{"formula": "Mn₄MoV₅", "sg": "P4/mmm", "xc": "PET-OMat-S (machine-learned potential)", "enthalpy of formation [eV/atom]": -0.24}
{"formula": "Cu₂InSb", "sg": "Pmc2₁", "xc": "HSE06 hybrid DFT", "DOS near EF (about ±0.4 eV) [states/eV per atom]": 0.272}
{"formula": "HfN₂Zr₃", "sg": "Amm2", "case": "(010)-oriented surface, 11.4 Å film", "xc": "HSE06 hybrid DFT", "DOS near EF (about ±0.2 eV) [states/eV per atom]": 0.424}
{"formula": "Al₂Ni₂Zn", "sg": "P4/mbm", "xc": "HSE06 hybrid DFT", "enthalpy of formation [eV/atom]": -0.52}
{"formula": "YSc2ZrSb2", "sg": "I4mm", "xc": "r2SCAN meta-GGA", "a [Å]": 4.223, "lattice constant c [Å]": 16.17}
{"formula": "AsBiIn₄PSb", "sg": "Pm", "xc": "GGA-PBEsol", "polycrystalline shear wave velocity [km/s]": 1.836, "ΘD (elastic) [K]": 194.2}
{"formula": "O₆UV₂", "sg": "P3̄1m", "case": "neutral interstitial Kr atom (Krᵢ), 27-atom cell, from the pure elements", "xc": "GGA-PBEsol", "ΔEf [eV]": 6.31}
{"formula": "As₂Cd", "sg": "I4₁22", "case": "Bi-for-As substitution (Bi_As), 6.25% Bi", "xc": "GGA-PBEsol", "theoretical occupied-unoccupied gap [eV]": 0.155}
{"formula": "GaNScY₂", "sg": "P4/mmm", "case": "neutral Ga monovacancy (V_Ga), 30-atom cell, from the pure elements", "xc": "SCAN+rVV10", "remark": "doubtful: it includes the strain energy of another functional's geometry", "ΔEf [eV]": 3.48}
{"formula": "B₂MgS₄", "sg": "I4/m", "case": "(100)-oriented surface, 13.5 Å film", "xc": "PBEsol+D3(BJ)", "E_vac − E_CBM [eV]": 3.89}
{"formula": "Pt₃S₂Se₈Ta₂", "sg": "P1̄", "case": "Sb-for-Ta substitution (Sb_Ta), 1 in 4", "xc": "r²SCAN+D3(BJ)", "substitutional energy [eV]": 2.46}
{"formula": "BPd₆Y₂", "sg": "R3̄m", "case": "(0001)-oriented surface, 9.3 Å film", "xc": "HSE06 hybrid DFT", "work function φ [eV]": 4.36}